Calculated properties

monoclinic N2 W1 (Cm, #8) was studied in r2SCAN meta-GGA, where its enthalpy of formation equals -0.21 eV per atom.
Within r2SCAN meta-GGA, Lu2ZnO4 (Pnma) is found to have a mass per unit volume of 8.26 g/cm^3, an energy relative to the most stable decomposition products of 86 meV atom⁻¹ and an atomisation energy per atom of 6.21 eV per atom.
orthorhombic Ir2 O7 Sn1 (C2221, #20) was studied in r2SCAN+rVV10, where its mass per unit volume equals 9.34 g/cm^3, its energy relative to the most stable decomposition products equals 81 meV atom⁻¹, its atomisation energy per atom equals 4.96 eV per atom and its DOS(EF) equals 0.24 per eV per atom.
Within r2SCAN meta-GGA, cubic Ac1 O3 Rh1 (Pm-3m, #221) is found to have a total magnetic moment per atom of 0.00 μB per atom.